Formula	Space group	Theory	a-axis length [angstrom]	c [angstrom]	Density [g/cm3]	Mean distance to the closest neighbouring atom [angstrom]
CrPt2	I4/mmm	PBEsol	2.703	11.47	17.53	2.623